Calculated properties

optB88-vdW//rev-vdW-DF2 gives SiHCl2(ads) → SiHCl(ads) + Cl(ads) on the Rh(211) surface (remark: the same calculation in rev-vdW-DF2 missed its lab check) an activation barrier from the adsorbed reactant of 0.01 eV.

optB88-vdW//rev-vdW-DF2 gives the reaction Mo(CH2CHCHCH2)* → Mo(CH2CHCCH2)* + H* on Mo(110) (remark: the same calculation in rev-vdW-DF2 missed its lab check) an activation barrier from the adsorbed reactant of 0.92 eV.

rev-vdW-DF2 predicts that COOH(ads) → CO2(ads) + H(ads) on the Ir(211) surface (remark: this method missed its lab check) has an activation barrier from the adsorbed reactant of 1.01 eV.

r2SCAN+rVV10//rev-vdW-DF2 gives SiBrN(CH3)2* → N(CH3)2* + SiBr* on the Si-terminated (10-11) surface of hexagonal MoSi2 (remark: the same calculation in rev-vdW-DF2 missed its lab check; the saddle has no imaginary mode on a rigid slab; the surface itself rearranges) an activation barrier from the adsorbed reactant of 0.46 eV.

RPBE//rev-vdW-DF2 gives SiCl2I(ads) → SiClI(ads) + Cl(ads) on NiSi(111) with mixed Ni/Si termination an activation barrier from the adsorbed reactant of 0.26 eV.

rev-vdW-DF2 predicts that splitting of chemisorbed SiBrI2 into adsorbed SiI2 and a bromine adatom on Si-terminated C54-type TiSi2(111) (remark: this method missed its lab check) has an activation barrier from the adsorbed reactant of 0.15 eV.

optB88-vdW//rev-vdW-DF2 gives Ru(PF3)5(a) → Ru(PF3)4(a) + PF3(a) on nitrogen-precovered ruthenium (0001) at 3.8 N nm⁻² (slab cell with a surface area of 1.59 nm²) (remark: the same calculation in rev-vdW-DF2 missed its lab check on clean surfaces' barriers; the barrier may be too high, as the path starts above the reactants' lowest state; further bonds break past the saddle) an activation barrier from the adsorbed reactant of 1.07 eV and an energy of the transition state relative to the gas-phase reactant of 0.18 eV.

rev-vdW-DF2 gives the reaction tmeda* → CH3N(CH2)CH2CH2N(CH3)CH3* + H* on Al/Ni-terminated NiAl(110) (tmeda: tetramethylethylenediamine) (remark: this method missed its lab check) an activation barrier from the adsorbed reactant of 1.27 eV and an energy of the transition state relative to the gas-phase reactant of -0.18 eV.